DFT results

DFT-HSE06 run on Cu2MgGeSe4 in Pc, monoclinic finished: theoretical Eg (direct) = 1.36 eV
DFT-r2SCAN run on YIr2Si2 in P4/nmm finished: ω_log (r2SCAN) = 13.3 meV, λL (clean limit) = 60 nm, coherence length ξ of the defect-free superconductor calculated with the r2SCAN functional = 229 nm, superconducting gap variation over the Fermi surface (r2SCAN) = 42 %, twice the first moment of the Eliashberg function α²F(ω) in r2SCAN = 254 meV²